| crystal | symmetry | theory | absorption threshold for vertical transitions at α = 1 μm⁻¹ [eV] | theoretical excess of the optical onset over the energy gap [eV] | absorption threshold for vertical transitions at α = 10 μm⁻¹ [eV] | α at 589 nm (direct transitions only) [per μm] | η_max of an ideal 0.5 μm thick solar cell (direct transitions only) [%] |
|---|---|---|---|---|---|---|---|
| SrHfO3 | P4mm | r2SCAN shifted to the HSE06 gap | 5.70 | 0.34 | 6.34 | 0.00 | 0.0 |
| CuClF | Pmmn | r2SCAN+rVV10 shifted to the HSE06 gap | 3.31 | 0.05 | 3.51 | 0.00 | 2.3 |
| Zr11VO24 | Pmm2 | r2SCAN+U shifted to the HSE06 gap | 4.23 | 1.15 | 6.46 | 0.00 | 0.0 |
| Tl3SrMn2Cl9 | P-3m1 | r2SCAN+U+rVV10 shifted to the HSE06 gap | 5.02 | 0.30 | 5.71 | 0.00 | 0.0 |
| C10H32CoN6O16S2 | P-1 | r2SCAN+U+rVV10 shifted to the HSE06 gap | 4.31 | 0.74 | 4.38 | 0.00 | 0.0 |
| epsilon-iron(III) oxide | - | r2SCAN+U shifted to the HSE06 gap | 3.45 | 0.22 | 3.74 | 0.00 | 1.5 |
| Cs3Ca2At2Cl5 | I4/mmm | r2SCAN+rVV10 shifted to the HSE06 gap | 4.84 | 0.03 | 5.40 | 0.00 | 0.0 |
| BaMnCl4 | I41/amd | r2SCAN+U+rVV10 shifted to the HSE06 gap | 5.88 | 0.05 | 6.80 | 0.00 | 0.0 |
| Li3Fe(BO3)2 | P-1 | r2SCAN+U shifted to the HSE06 gap | 4.23 | 0.05 | 4.59 | 0.00 | 0.0 |
| CsLi3Y2S5 | Cmcm | r2SCAN shifted to the HSE06 gap | 4.01 | 0.48 | 4.44 | 0.00 | 0.1 |
| Cs3CaPb2Cl9 | P-3m1 | r2SCAN+rVV10 shifted to the HSE06 gap | 4.31 | 0.07 | 4.58 | 0.00 | 0.0 |
| KIn(TeO3)2 | Pnma | r2SCAN shifted to the HSE06 gap | 4.38 | 0.28 | 4.68 | 0.00 | 0.0 |
| C8H5CoKO5 | C2/c | r2SCAN+rVV10 shifted to the HSE06 gap | 3.37 | 0.03 | 4.09 | 0.00 | 1.5 |
| RbCuF4 | P21/c | r2SCAN shifted to the HSE06 gap | 3.31 | 0.23 | 3.31 | 0.00 | 2.0 |
| RbNaInF5 | C2/c | r2SCAN shifted to the HSE06 gap | 7.51 | 0.32 | 8.10 | 0.00 | 0.0 |
| MnHCl3 | P-1 | r2SCAN+U+rVV10 shifted to the HSE06 gap | 5.55 | 0.83 | 6.50 | 0.00 | 0.0 |
| Bi10O12(SeO4)3 | C2 | r2SCAN shifted to the HSE06 gap with spin–orbit coupling | 3.81 | 0.18 | 4.17 | 0.00 | 0.4 |
| uranyl chloride | Pnma | r2SCAN shifted to the HSE06 gap | 3.48 | 0.05 | 3.56 | 0.00 | 1.4 |
| SrAg2PbBr6 | R-3 | r2SCAN shifted to the HSE06 gap with spin–orbit coupling | 3.52 | 0.06 | 3.54 | 0.00 | 1.2 |
| SrHAt | P4/nmm | r2SCAN shifted to the HSE06 gap with spin–orbit coupling | 3.33 | 0.33 | 3.79 | 0.00 | 1.9 |
| KYP2Se6 | P212121 | r2SCAN+rVV10 shifted to the HSE06 gap | 3.06 | 0.25 | 3.22 | 0.00 | 3.9 |
| C10H10ClNO | P21 | r2SCAN+rVV10 shifted to the HSE06 gap | 2.97 | 0.09 | 3.12 | 0.00 | 4.1 |
| NaAgSn2Br6 | R3 | r2SCAN+rVV10 shifted to the HSE06 gap | 3.16 | 0.11 | 3.43 | 0.00 | 3.0 |
| Pb2PtF8 | C2/m | r2SCAN shifted to the HSE06 gap | 3.69 | 0.32 | 4.45 | 0.00 | 0.6 |
| BaZrGeO5 | C2/c | r2SCAN shifted to the HSE06 gap | 5.72 | 0.37 | 6.36 | 0.00 | 0.0 |
| C18H34MgN4O14 | P-1 | r2SCAN+rVV10 shifted to the HSE06 gap | 4.25 | 0.08 | 4.26 | 0.00 | 0.0 |
| NaMgHSe | R-3m | r2SCAN shifted to the HSE06 gap | 4.37 | 0.32 | 4.73 | 0.00 | 0.0 |
| Na2Cu(CO3)(SO4) | P21/m | r2SCAN shifted to the HSE06 gap | 4.15 | 0.47 | 5.33 | 0.00 | 0.0 |
| glaserite-type Tl2MoO4 | P-3m1 | r2SCAN shifted to the HSE06 gap | 4.25 | 0.18 | 4.25 | 0.00 | 0.0 |
| Cs2Th(SH)2S2 | P-1 | r2SCAN+rVV10 shifted to the HSE06 gap | 3.75 | 0.24 | 4.41 | 0.00 | 0.4 |
| neptunium tribromide | P63/m | r2SCAN+rVV10 shifted to the HSE06 gap | 3.71 | 0.07 | 5.14 | 0.00 | 0.5 |
| BaPbI4 | C2/m | r2SCAN+rVV10 shifted to the HSE06 gap | 3.56 | 0.20 | 4.09 | 0.00 | 0.9 |